First-principles data

Crystal	Space group	System	Theory	Volume [Å³ per atom]
Ge1 Ni3 Pt3 Si2	I$\bar{4}$m2, no. 119	at p = 6 GPa	MS2	13.7
titanium molybdenum germanide TiMo$_{5}$Ge$_{2}$	P$\bar{4}$m2, no. 115	at p = 12 GPa	DFT (PBEsol)	14.1
intermetallic Sc$_{3}$Pd$_{2}$In$_{4}$	P$\bar{6}$, no. 174	-	DFT (r2SCAN)	20.4
intermetallic Co$_{2}$PtPd	P4/mmm, no. 123	ε_[001] = +1%, uniaxial	EAM (force field)	13.0
Ge4SeSTe2	I-4	-	DFT (PBEsol)	24.7
copper gallium aluminum sulfide Cu$_{2}$GaAlS$_{4}$	Fmm2, no. 42	-	MACE-MPA-0 (machine-learned potential)	19.0
Ca2ZrPt7P3	I-4m2	-	r2SCAN+SOC	17.2
Ba5Mg	P4/mmm	-	PET-OMat-S (machine-learned potential)	57.5